Calculated properties

Compound; System; Functional; Remark; Result
copper replacing one aluminum atom in the outermost layer of the (110) surface of CoAl terminated by aluminum and cobalt; -; BEEF-vdW on rescaled rev-vdW-DF2 geometries; the same calculation in rev-vdW-DF2 missed its lab check on pure metals; "substitutional formation energy E_form (Cu supplied by solid copper, Al removed to solid aluminum) 1.65 eV; energy change on moving the impurity to this site from an equivalent site 4.1 Å below the surface -0.16 eV"
dicobalt hexacarbonyl tert-butylacetylene adsorbed on bare Ru(0001); coverage 0.63 per nm², intact; r2SCAN+rVV10; partly dissociated, with a bond stretched by over 18%; "q_ads (Bader, net) -2.38 e; change in work function on adsorption (ΔΦ) -0.03 eV"